DFT results

We ran DFT-r2SCAN on a neutral As interstitial in Al6P4AsSb in Pm (48-atom cell) and found that its largest shift of a host atom is 1.142 Å.
We ran DFT-r2SCAN on a neutral native Zr interstitial in Zr₅Sb₃ in #193 (32-atom simulation cell) and found that its largest shift of a host atom is 0.480 Å.
When a neutral In interstitial in CsYIn2Br6 in R3 (30-atom cell) is calculated with DFT-r2SCAN, the largest shift of a host atom is 1.074 Å.
We ran DFT-r2SCAN on a neutral native Mg interstitial in RuSc₂MgC in #123 (30-atom simulation cell) and found that its largest shift of a host atom is 0.511 Å.
When a neutral native O interstitial in ScLaGe₂O₇ in #5 (33-atom simulation cell) is calculated with DFT-HSE06, the largest shift of a host atom is 0.354 Å.
We ran DFT-r2SCAN on a neutral native Cu interstitial in Cu₁₀MgSr in #47 (24-atom simulation cell) and found that its largest shift of a host atom is 2.382 Å.
We ran DFT-r2SCAN on a neutral native Ag interstitial in CuAg₃Au₁₂ in #123 (32-atom simulation cell) and found that its largest shift of a host atom is 1.514 Å.
When a neutral H interstitial in VMo₃S₆Se₂ in #187 (36-atom simulation cell) is calculated with r2SCAN+rVV10, the largest shift of a host atom is 0.053 Å.
We ran DFT-r2SCAN on a neutral H interstitial in Al₂CO in #122 (32-atom simulation cell) and found that its largest shift of a host atom is 0.162 Å.
When a neutral Nb-site vacancy (site 2 of 5) in SnAl₃Nb₁₂ in #47 (32-atom simulation cell) is calculated with DFT-r2SCAN, the largest shift of a host atom is 0.126 Å.
We ran DFT-PBEsol on a neutral C interstitial in Hf3Co4Ge4 in Immm (33-atom cell) and found that its largest shift of a host atom is 0.451 Å.
We ran DFT-PBEsol on a neutral native O interstitial in H₄CoO₂Br₂ in #12 (27-atom simulation cell) and found that its largest shift of a host atom is 1.805 Å.
We ran DFT-r2SCAN on a neutral H interstitial in BiAuPd₁₄ in #123 (32-atom simulation cell) and found that its largest shift of a host atom is 0.028 Å.
We ran DFT-r2SCAN on a neutral O interstitial in Hg₁₀SSeTe₈ in #1 (40-atom simulation cell) and found that its largest shift of a host atom is 1.020 Å.
When a neutral native Ge interstitial in Sn₃Ge₇Si₆ in #160 (48-atom simulation cell) is calculated with DFT-r2SCAN (remark: doubtful: the result may have an error that comes from the set-up or the analysis), the largest shift of a host atom is 3.942 Å.
We ran DFT-r2SCAN on a neutral C interstitial in CuAu₆ in #123 (28-atom simulation cell) and found that its largest shift of a host atom is 1.005 Å.